First-principles data

Ca₂NH in #227 / GW (G₀W₀@r²SCAN) / calculated Eg: 2.88 eV
Ta(110) deposited on HfO₂(101) (tetragonal zirconia structure) / r²SCAN+rVV10 (remark: this method failed a lab check: a work of adhesion's change between two substrates) / interfacial work of separation: 2.31 J/m² / metal–substrate work of adhesion Wa (not exceeding 2σ_metal): 2.31 J/m² / equilibrium wetting angle θeq: 101 °
Sc₆Cd₂N in #225 / r²SCAN / crystal density: 4.67 g/cm^3 / E_compound − E_competing phases: 26 meV atom⁻¹ / cohesion energy: 4.13 eV/atom / N(EF): 0.72 per eV per atom
Fm-3m Ca(100) on Fm-3m ErAs(100) / r²SCAN+rVV10 / interfacial work of separation: 1.27 J/m² / minimum interfacial distance: 2.87 Å / contact potential difference (CPD): -1.25 eV
P-3m1 La2O2S(01-11) on P-3m1 La2O2Se(01-11) / r²SCAN+rVV10 with HSE06 band edges / valence-band edge of La₂O₂S above that of La₂O₂Se: -0.800 eV / conduction-band edge of La₂O₂S above that of La₂O₂Se: 0.0214 eV
MoN(101̄0)/Ti₂O(011̄1) / r²SCAN+rVV10 / interfacial work of separation: 4.04 J/m² / minimum interfacial distance: 1.89 Å / contact potential difference (CPD): 1.24 eV
Li₃PO₄(100)/Cu₂ZnSiS₄(110) interface / r²SCAN+rVV10 with HSE06 band edges / valence-band edge of Li₃PO₄ above that of Cu₂ZnSiS₄: -2.50 eV / conduction-band edge of Li₃PO₄ above that of Cu₂ZnSiS₄: 2.77 eV
Cr(110) deposited on La-terminated La₂SiO₅(010) (X1 oxyorthosilicate type) / r²SCAN+rVV10 (remark: this method failed a lab check: a work of adhesion's change between two substrates) / interfacial work of separation: 1.37 J/m² / metal–substrate work of adhesion Wa (not exceeding 2σ_metal): 1.37 J/m² / equilibrium wetting angle θeq: 124 °
GaP0.3125Sb0.6875/In0.0625Al0.9375P on In0.082Ga0.918As(001) / HSE06 + spin-orbit coupling / conduction-band edge of In₀.₀₆₂₅Al₀.₉₃₇₅P above that of GaP₀.₃₁₂₅Sb₀.₆₈₇₅: -0.510 eV / valence-band edge of GaP₀.₃₁₂₅Sb₀.₆₈₇₅ above that of In₀.₀₆₂₅Al₀.₉₃₇₅P: 1.54 eV / calculated band gap Eg of GaP₀.₃₁₂₅Sb₀.₆₈₇₅: 0.817 eV / calculated band gap Eg of In₀.₀₆₂₅Al₀.₉₃₇₅P: 1.85 eV
Pnma SrZnO2(001) on R-3m RbTmS2(0001) / r²SCAN+rVV10 / interfacial work of separation: 0.293 J/m² / minimum interfacial distance: 2.95 Å / interface dipole barrier: 1.04 eV
Al(111)/Sm₂O₂S(0001), fit 2 / r²SCAN+rVV10 / minimum interfacial distance: 1.89 Å / interface dipole barrier: 1.70 eV
ZnO(112̄0)/As₂Te₃(001) interface, fit 2 / r²SCAN+rVV10 with HSE06 band edges / valence-band edge of ZnO above that of As₂Te₃: -1.79 eV / conduction-band edge of ZnO above that of As₂Te₃: 0.0709 eV
Co₂FeAl(100)/ZnGa₂O₄(100) / r²SCAN+rVV10 with HSE06 band edges (remark: this method failed a lab check: a barrier's change between two metals on one substrate) / electron injection barrier: 1.14 eV / hole injection barrier: 3.28 eV
K₂Te(111)/Ba₃V₂O₈(0001) interface / r²SCAN+rVV10 with HSE06 band edges / valence-band edge of K₂Te above that of Ba₃V₂O₈: 2.73 eV / conduction-band edge of K₂Te above that of Ba₃V₂O₈: 0.170 eV
1L-MoS₂/1L-PtTeS / r²SCAN+rVV10 / interlayer binding energy: 16.4 meV Å⁻² / vdW gap width: 3.29 Å / interfacial dipole step ΔV: -0.104 eV
NaCl(110)/La₃TaO₇(001), fit 2 / r²SCAN+rVV10 / minimum interfacial distance: 2.37 Å / interface dipole barrier: 0.667 eV